Task: estimate the DFT-r2SCAN result for a MIM capacitor stack with an amorphous SiO₂ dielectric, TaN(001) electrodes and 4.0 added O atoms per nm² (interface number 1) (remark: one small model of the interface; the same calculation in HSE06 failed its lab check on electron barriers).
Answer: metal/oxide valence band offset, EF − EV(oxide) 3.36 eV